Simulation summary

Crystal	Symmetry	Case	Functional	Remark	Isotropic ¹⁷⁷Hf hyperfine coupling a [MHz]	Axial ¹⁷⁷Hf hyperfine coupling b (A∥ = a + 2b) [MHz]
monoclinic HfO2	P21/c	In on Hf's site next to N on O's site, charge +3, spin 1/2, on the O site with 3 Hf at a mean 2.08 Å, about C1 symmetry, nucleus: Hf with 6 O at 2.06 to 2.16 Å and 1 N at 2.43 Å, 2.43 Å from the atom with the most spin	r²SCAN on HSE06 geometries	the isotropic part lacks core polarization	-9.40	-0.87